Computed values

According to PBE0-D3(BJ), the gas-phase reaction PH3 → PH2 + H has a ΔH_rxn at 298 K of 332.5 kJ/mol and a ΔS_reaction (T = 298 K, P = 1 bar) of 117 J/(mol K).
According to RPBE-D3//r²SCAN+rVV10, amorphous Al2O3 bearing 7.2 OH per nm², with adsorbed SF4 (coverage 0.90 per nm², reacted: split into SOF2 (with O from the surface, unbound), HF (with H from the surface, unbound) and F (on Al), 2 S-F bonds opened) (remark: not checked against measurements; one small patch, and a learned potential made the glass; the surface is metastable, as it has a lower form; other products may be lower) has an energy change on reactive adsorption of the gas-phase molecule (negative if exothermic) of -2.82 eV.